DFT results

| compound | case | functional | remark | Arrhenius activation energy of the reaction from the adsorbed state (250 °C) [eV] | log10 of the rate constant of the reaction from the adsorbed state in s⁻¹ (250 °C) | log10 of the reverse rate constant in s⁻¹ (250 °C) | log10 of the reaction probability per collision (250 °C) |
|---|---|---|---|---|---|---|---|
| amorphous SiO2 with 4.1 OH per nm² | reaction OH* + Hhfac → hfac* + H2O (Hhfac = hexafluoroacetylacetone (enol)), 1.45 nm² cell, gas at 10 Pa | transition-state theory on ωB97M-V//r2SCAN+rVV10 | r2SCAN+rVV10 missed its lab check on sticking probabilities; one patch of a glass that a learned potential made; the slab has a lower form | 1.18 | -0.7 | 2.6 | -11.3 |